r2SCAN+rVV10 predicts that Ca-doped, O-deficient tetragonal HfO2 (P42/nmc) with Ca on 3.12% of cation sites and compensating vacancies on 1.56% of O sites (coherent with the (001) plane of the polar phase at -1% biaxial strain, in its own most stable orientation, one SQS supercell (Hf31CaO63)) has a density of 10.438 g/cm³ and an effective polar phonon frequency of 162 cm-1.
r2SCAN+rVV10 predicts that w-Al0.67Sc0.33N:(Zn,O) with Zn substituting 8.33% of cations and O substituting 8.33% of anions (0 GPa, Al28Sc16Zn4N44O4 quasirandom supercell, single configuration) has a density of 3.620 g/cm³, an effective polar phonon frequency (perpendicular to c) of 598 cm-1 and an effective polar phonon frequency (along c) of 411 cm-1.
GGA-PBEsol gives oxygen atoms inserted at random interstitial positions in IrSi [Pnma] (3.0 defects per 100 lattice sites) a density of 12.7 g/cm³ and a volume change from the perfect crystal with as many sites (uncertain by 0.5 points or more) of 2.9 %.
r2SCAN+rVV10 gives Si-doped t-HfO2 (P42/nmc) with 6.25% cation substitution and 1.56% of O sites vacant, the vacancies left uncompensated (0 GPa, Hf30Si2O63 quasirandom supercell, single configuration) (remark: the tetragonal cell is distorted, and is tetragonal only on average) a density of 10.170 g/cm³ and an effective polar phonon frequency of 211 cm-1.
r2SCAN+rVV10 gives AlN (wurtzite), B content 4.17% of cation sites (film orientation (0001), 0% biaxial strain, Al46B2N48 simulation cell, one quasi-random structure) a density of 3.294 g/cm³, an effective polar phonon frequency (perpendicular to c) of 674 cm-1 and an effective polar phonon frequency (along c) of 625 cm-1.
rev-vdW-DF2 predicts that solid Ga(hmds)(C7H13N)H2 (C7H13N has SMILES C1CN2CCC1CC2) (molecular crystal, space group P21/c, 4 formula units per primitive cell) has a density of 1.269 g/cm³ and a lattice constant along the unique axis of 14.575 Å.
r2SCAN+rVV10 predicts that oxygen-deficient tetragonal ZrO2 (P42/nmc), 1.56% of O sites vacant with no charge compensation (constrained to polar-phase (111) (ε_biaxial = +2%), own most stable orientation, Zr32O63 per cell) has a density of 5.956 g/cm³ and an effective polar phonon frequency of 171 cm-1.
r2SCAN+rVV10 gives Zn-Ti co-doped wurtzite Al0.67Sc0.33N with 8.33% Zn and 8.33% Ti on the cation sites (0 GPa, Al24Sc16Ti4Zn4N48 quasirandom supercell, single configuration) a density of 3.671 g/cm³, an effective polar phonon frequency (perpendicular to c) of 591 cm-1 and an effective polar phonon frequency (along c) of 443 cm-1.